Calculated properties

| crystal | case | functional | remark | result |
|---|---|---|---|---|
| MgCp2 adsorbed on amorphous Al2O3 with 7.2 F per nm² | adsorbed as the whole molecule, 0.90 per square nanometre | ωB97M-V//r²SCAN+rVV10 | not checked against measurements; partly dissociated, with a bond stretched by over 18%; one small patch, and a learned potential made the glass; the surface is metastable, as it has a lower form; a bond of the surface opens | electronic adsorption energy ΔE_ads, exothermic negative -1.83 eV |
| bare Ta(110) | ordered monolayer of the amine C18H39N (R-NH2 → RNH2*, R = octadecyl), 4.35 molecules per nm², 1 per cell | rev-vdW-DF2 | this kind of calculation missed its lab check; such tilts were far too large | chain tilt angle from the surface normal 36 degrees |
| bare InAs(110) | reaction WF6 → WF5* + F* (dissociative adsorption), 1.57 nm² cell | r²SCAN+rVV10 | this method missed its lab check on barriers | E_a (relative to the adsorbed state) 0.94 eV; ΔE‡ measured from the infinitely separated reactants 0.28 eV; reverse activation energy 0.46 eV; ΔE‡_overall, largest rise from any state to a subsequent one 0.94 eV |
| amorphous gallium-zinc oxide (1:5 Ga:Zn) | nearest metal to an H on metal at an O vacancy holding one H (charge -1; with two electrons trapped on metals) | r²SCAN ΔSCF | not checked against measurements; a learned potential made the glass; without the cell's charged background, about 0.2 eV higher per unit of positive charge; some sites may ionize in a larger cell; some sites aren't minima in HSE06; most sites are probably less stable than at charge +1 | average Zn 2p binding energy shift for 19 sites occupied by Zn, with respect to the Zn average in the defect-free film 0.09 eV; Zn 2p binding energy minus its mean value in the defect-free film (minimum over 19 Zn sites) -0.41 eV; XPS binding-energy shift of Zn 2p from the zinc average in the defect-free film (highest value among 19 sites where the probed atom is Zn) 0.46 eV; relative Zn 2p binding energy (Zn mean in the defect-free film set to zero), mean across the 4 sites with 2 O + 1 H coordination 0.25 eV; relative Zn 2p binding energy (Zn mean in the defect-free film set to zero), mean across the 14 sites with 3 O + 1 H coordination 0.06 eV |
| sphalerite-structure AlN:(In,Lu) with 8.33 at.% In and 8.33 at.% Lu relative to all cations | cell and ions relaxed to zero stress, single Al40In4Lu4N48 SQS cell | r²SCAN+rVV10 | not checked against measurements | energy relative to the wurtzite phase 51.2 meV per formula unit |
| clean anatase TiO2(101) surface | O atom (bonded to Ru; one of 2 alike) of intact adsorbed RuO4, adsorption density 0.86 nm⁻² | r²SCAN ΔSCF on r²SCAN+rVV10 geometries | not checked against measurements | initial-state component of the O 1s binding energy shift with respect to O bound to Ru in gaseous RuO4 0.82 eV |
| amorphous indium-gallium oxide (2:1 In:Ga) | O atom (neighbours Ga at 1.84 Å (which has 5 O), In at 2.10 Å (5 O), In at 2.52 Å (7 O), In at 2.57 Å (6 O)), defect-free quenched configuration #4, spectral broadening 1 eV, measured ZnO peak used as the energy calibration standard | r²SCAN with a full core hole | not checked against measurements; a learned potential made the glass | peak absorption cross section at the oxygen K edge (1st peak out of 3) 1.08 Mb; O K-edge XAS peak cross-section (peak 2 of 3) 0.89 Mb; maximum cross-section of the 3rd of 3 peaks in the O K-edge absorption spectrum 0.53 Mb |
| initially clean Ir(111) after adsorption of 11.8 H atoms per nm² | removal of one surface atom as IrH(g), in-plane supercell area: 0.76 nm2 | RPBE//r²SCAN+rVV10 | not checked against measurements; an upper bound | ΔE_removal at the most favorable site found, with any ligands drawn from the surface 6.69 eV |
| AlN (10-10) facet with one Al–NH2 bond per top Al and one N–H bond per top N | reaction N-AlMeCl* + N → N-AlCl(CH2)* + NH (hydrogen abstraction by a radical; following N-H* + AlMe2Cl → N-AlMeCl* + CH4; the grafted Al is bonded to one N and one NH2 of the surface), computational cell spanning 0.93 nm^2 | RPBE//r²SCAN+rVV10 | not checked against measurements | overall reaction energy ΔE (isolated reactants → isolated products) 0.53 eV |
| hexagonal La2O3(0001) hydroxylated to 10.0 OH groups/nm² | surface O atom (bonded to H and 3 La, and to Zr of the adsorbate; donating an H bond to O; 0.1 Å below the adsorbate-free surface's top heavy atom) beside the adsorbed product of the step O-Zr(NMe2)3* + H2O → O-Zr(NMe2)2(OH)* + HNMe2 (earlier: Zr(NMe2)4 binds at O-H and loses NMe2 as HNMe2), adsorption density 0.83 nm⁻² | r²SCAN on r²SCAN+rVV10 geometries | one of several forms of this termination; the surface is metastable, as it has a lower form; the product may have lower forms | ground-state QTAIM charge of O -1.38 e |
| equilibrium in water between reactants [Sb(OH)6]⁻ + C2H5NO2 and products [Sb(C2H4NO2)(OH)5]⁻ + H2O | ligand, in any protonation state: glycinate | PBE0-D3(BJ)/SMD//B3LYP-D4 with 12 explicit outer waters | not checked against measurements, and ωB97M-V/SMD's mean absolute error on binding constants is 2.5 log units | log K value for the reaction at 25 °C -2.7 |
| amorphous InGaZnO4 surface with OH at an areal density of 6.9 nm⁻² | In atom (in ClHInO; bonded to O and Cl, and to 3 O of the surface) of the adsorbed product of the step O-InCl2* + H2O → O-InCl(OH)* + HCl (earlier: InCl3 monomer binds at O-H and loses Cl as HCl), adsorption density 0.86 nm⁻² | PBEsol ΔSCF on r²SCAN+rVV10 geometries | its lab check passed, but had no case like this; one small patch, and a learned potential made the glass; the surface is metastable, as it has a lower form; its calibration, in a metal, may not carry over; the product may have lower forms | In 3d5/2 core-level binding energy (CLBE, from the surface's pre-adsorption vacuum level, aligned to one measured peak) 449.73 eV |